First-principles data

## cubic InAgLaSr in F-43m, (110) surface, film thickness 5.5 Å
r2SCAN+SOC results
electronic density of states near the Fermi level (within about 0.2 eV): 0.893 states/eV per atom

## Ti2Al in Pnma, (001) surface, 12.6 Å film
EAM (force field) results
surface energy per unit area: 1.4 J m-2

## monoclinic WZn2O4 in C2/c, P substituting for O (3-fold site), substitution level 1/16
PBEsol results
ΔE_sub: 5.0 eV

## rhombohedral Zn6Hg2S5Se3 in R3m, As substituting for Se (site 1 of 3), substitution level 1/9
r2SCAN results
computed max. energy gap near E_F: 0.255 eV
computed ε(lowest unoccupied) − ε(highest occupied): 0.000 eV

## tetragonal Zn4Cu3Au in P4/mmm, neutral Au vacancy defect, 32-site supercell, all Δμ = 0 relative to the elemental phases
r2SCAN results
ΔE_f: 1.1 eV

## orthorhombic ZrHfAs2S2 in Imm2
PBEsol results
electronic density of states near the Fermi level (within about 0.2 eV): 0.169 states/eV per atom
modulus of rigidity (Hill average): 74.74 GPa
isotropic Young's modulus in the Voigt–Reuss–Hill (VRH) scheme: 183.9 GPa
Poisson's ratio from the Hill-averaged bulk and shear moduli: 0.230
longitudinal sound velocity v_l (polycrystalline): 5.420 km s⁻¹
polycrystalline transverse sound velocity: 3.209 km s⁻¹

## tetragonal ScY2Mg in P4mm, neutral Mg-on-Sc antisite defect, 32 atoms/cell
r2SCAN+SOC results
electronic density of states near the Fermi level (within about 0.4 eV): 1.304 states/eV per atom

## rhombohedral NbTaCr2C4 in R-3m, (11-20) surface, film thickness 6.1 Å
HISS results
work function Φ: 4.2 eV

## Ba2CoN2 in C2/m
r2SCAN results
E_f: -0.5 eV per atom

## CaYPd5Si2 in P4/mmm, La substituting for Y, 1 in 4
r2SCAN results
ΔE_sub: 0.2 eV

## Ag4Zn5Al in P4/mmm, (110) surface, 7.9 Å film
BEEF-vdW results
remark: doubtful: it includes the strain energy of another functional's geometry
surface energy per unit area: 0.9 J m-2

## InAu2Bi in Pmmn, Cd substituting for In, 1 in 8
PBEsol results
ΔE_sub: 0.3 eV

## rhombohedral Ti3Sc5N8 in R-3m, In substituting for Sc (site 1 of 3), 10% In-doped
r2SCAN results
a-axis lattice constant: 6.218 Å
c-axis length: 15.25 Å
average bond length at the dopant site (6 nearest neighbors): 2.237 Å
relative change in mean atomic volume: 0.966 %

## tetragonal Sn4Co in I41/acd, (110) surface, film thickness 4.3 Å
r2SCAN results
electronic density of states near the Fermi level (within about 0.2 eV): 0.591 states/eV per atom

## monoclinic Ga4As3Bi in C2, Al substituting for Ga (next to 2 As and 2 Bi), substitution level 1/24
PBEsol results
ΔE_sub: 0.0 eV

## FeIr5 in Cm, (010) surface, 6.8 Å film
HSE12s results
total magnetic moment per atom: 1.0 Bohr magnetons per atom

## orthorhombic nickel monosilicide in Pmmn, (110) surface, film thickness 8.8 Å
r2SCAN+rVV10 results
electronic density of states near the Fermi level (within about 0.2 eV): 0.236 states/eV per atom

## monoclinic Bi2FeF8 in C2/m, (100) surface, film thickness 9.3 Å
HSE06 results
computed bandgap: 2.1 eV

## hexagonal Al6RuSi2 in P-62m, (10-10) surface, film thickness 17.5 Å
MS1 results
remark: doubtful: it includes the strain energy of another functional's geometry
surface energy per unit area: 0.8 J m-2

## YAuBi2, (101) film, about 8 Å thick ({112} on the underlying tetragonal axes), with Sn for the outermost Bi
BEEF-vdW results
computed bandgap: 0.0 eV

## trigonal SnMo3S6Se2 in P3m1
rVV10 results
electronic density of states near the Fermi level (within about 0.4 eV): 0.091 states/eV per atom

## triclinic Sn2Hg2Ag4Se3S5 in P1
PBEsol results
computed bandgap: 0.0 eV

## rhombohedral TaZr2Se6 in R-3, atomically thin sheet, 2L
HSE06+D3(BJ) results
computed bandgap: 0.0 eV

## La2Pd4Al3Si in P-4m2, In substituting for Pd (site 2 of 3), 1 in 16
PBEsol results
ΔE_sub: 1.0 eV